Computed values

r2SCAN+D3(BJ)-ATM predicts that orthorhombic In3GaPSb3 in Pmm2 (+1.5% biaxial strain parallel to (001)) has an E_strained − E_unstrained of 3.169 meV/atom and an average of the two in-plane principal stresses (tension taken as positive) of 1.083 GPa.